- MoPd3Se5 (R3): DFT (PBEsol) volumetric mass density 8.188 g/cm^3, mean NN distance 2.469 Å, a 6.567 Å, c 13.20 Å, Mo-site bond length averaged over the 3 nearest neighbours 2.395 Å
- HfMo2VC4 (P4/mmm): DFT (r2SCAN) volumetric mass density 9.264 g/cm^3, mean NN distance 2.190 Å, a 4.382 Å, c 4.381 Å, Mo-site bond length averaged over the 6 nearest neighbours 2.191 Å
- BeTe (F-43m), +1.5% uniaxial strain along [001]: DFT (r2SCAN) volumetric mass density 4.963 g/cm^3, mean NN distance 2.458 Å, shortest Be–neighbor distance in the first coordination shell 2.458 Å, largest Be–ligand distance in the first coordination shell 2.458 Å, average Poisson strain -0.401 % [experiment: unstrained BeTe (zincblende, F-43m): density = 5.1 g/cm³]
- AgYSr2Te4 (P2/m): DFT (r2SCAN) volumetric mass density 5.501 g/cm^3, mean NN distance 3.156 Å, a 7.855 Å, unit-cell parameter b 4.552 Å, c 7.919 Å, cell angle beta (conventional cell) 109.8 °
- barium titanium sulfide (BaTiS3) (Cmmm): hybrid DFT (HSE06) volumetric mass density 4.160 g/cm^3, mean NN distance 2.552 Å, a 6.745 Å, unit-cell parameter b 14.06 Å, c 4.738 Å, Ti-site bond length averaged over the 6 nearest neighbours 2.416 Å
- HfGa2CdO6 (P-3m1): r²SCAN+D3(BJ) volumetric mass density 7.498 g/cm^3, mean NN distance 1.960 Å, a 3.415 Å, c 11.54 Å, Hf-site bond length averaged over the 6 nearest neighbours 2.125 Å
- Ag2TeF6 (P-31m): hybrid DFT (HSE06) volumetric mass density 4.981 g/cm^3, mean NN distance 2.168 Å, a 5.837 Å, c 5.168 Å, Ag-site bond length averaged over the 6 nearest neighbours 2.502 Å
- ZnNiBa2As2 (P-6m2): DFT (r2SCAN) volumetric mass density 5.968 g/cm^3, mean NN distance 2.732 Å, a 4.241 Å, c 9.800 Å, Zn-site bond length averaged over the 3 nearest neighbours 2.448 Å
- Hf2S3Te (P3m1): r²SCAN+D3(BJ) volumetric mass density 6.607 g/cm^3, mean NN distance 2.597 Å, a 3.705 Å, c 12.28 Å, Hf-site bond length averaged over the 6 nearest neighbours 2.626 Å
- RbCdBiF6 (P312): DFT (r2SCAN) volumetric mass density 4.657 g/cm^3, mean NN distance 2.314 Å, a 6.134 Å, Cd-site bond length averaged over the 6 nearest neighbours 2.243 Å
- Ni3Ti3GeSi2 (P-62m): DFT (r2SCAN) volumetric mass density 6.253 g/cm^3, mean NN distance 2.413 Å, a 6.093 Å, c 3.704 Å, Ni-site bond length averaged over the 12 nearest neighbours 2.660 Å
- Al2InNAs2 (P3m1): DFT (r2SCAN) volumetric mass density 4.612 g/cm^3, mean NN distance 2.223 Å, a 3.805 Å, c 9.551 Å, N-site bond length averaged over the 4 nearest neighbours 2.155 Å
- Al4Cu (P-6m2): DFT (r2SCAN) volumetric mass density 3.818 g/cm^3, mean NN distance 2.688 Å, a 2.801 Å, c 21.95 Å, Cu-site bond length averaged over the 12 nearest neighbours 2.689 Å
- AgAuCaBa (F-43m): DFT (r2SCAN) volumetric mass density 6.965 g/cm^3, mean NN distance 3.342 Å, a 7.719 Å, Ba-site bond length averaged over the 8 nearest neighbours 3.342 Å
- MnPbO3 (R-3): DFT (r2SCAN) volumetric mass density 6.528 g/cm^3, mean NN distance 1.953 Å, a 4.996 Å, c 21.90 Å, Pb-site bond length averaged over the 6 nearest neighbours 2.778 Å
- In4WHf (F-43m): DFT (r2SCAN) volumetric mass density 10.90 g/cm^3, mean NN distance 2.968 Å, a 7.940 Å, In-site bond length averaged over the 6 nearest neighbours 2.807 Å
- BiYK2Se3S (Pm): DFT (r2SCAN) volumetric mass density 4.611 g/cm^3, mean NN distance 2.955 Å, a 7.324 Å, unit-cell parameter b 4.193 Å, c 7.936 Å, cell angle beta (conventional cell) 107.6 °
- Ag2InGaBr4I4 (P1): DFT (r2SCAN) volumetric mass density 4.389 g/cm^3, mean NN distance 2.566 Å, a 7.286 Å, unit-cell parameter b 7.386 Å, c 8.915 Å, mean separation ⟨d⟩ between gallium and its 4 closest neighbors 2.462 Å
- ZnSr2 (I4/mmm): DFT (r2SCAN) volumetric mass density 3.567 g/cm^3, mean NN distance 3.358 Å, a 3.952 Å, c 14.35 Å, Zn-site bond length averaged over the 8 nearest neighbours 3.358 Å
- PbAg2SeTe2 (Cmc2_1): DFT (r2SCAN) volumetric mass density 6.400 g/cm^3, mean NN distance 2.713 Å, a 13.72 Å, unit-cell parameter b 7.712 Å, c 7.428 Å, Pb-site bond length averaged over the 4 nearest neighbours 2.829 Å
- ordered Ba0.5Sr0.5InN (Imma): DFT (r2SCAN) volumetric mass density 5.950 g/cm^3, mean NN distance 2.265 Å, a 5.620 Å, unit-cell parameter b 5.700 Å, c 16.82 Å, mean separation ⟨d⟩ between strontium and its 5 closest neighbors 2.790 Å
- Ca3W2P6 (I4/mmm): DFT (r2SCAN) volumetric mass density 4.527 g/cm^3, mean NN distance 2.472 Å, a 4.531 Å, c 24.07 Å, average distance from the P site to its first coordination shell 2.353 Å
- Ni3Sc5 (P4/mmm): DFT (PBEsol) volumetric mass density 4.707 g/cm^3, mean NN distance 2.683 Å, a 3.136 Å, c 14.38 Å, average distance from the Sc site to its first coordination shell 3.065 Å
- CoSn2 (Fm-3m), -0.5% biaxial strain in the (001) plane: DFT (r2SCAN) volumetric mass density 8.555 g/cm^3, mean NN distance 2.653 Å, shortest Sn–neighbor distance in the first coordination shell 2.653 Å, largest Sn–ligand distance in the first coordination shell 2.653 Å, strain perpendicular to the (001) plane 0.380 %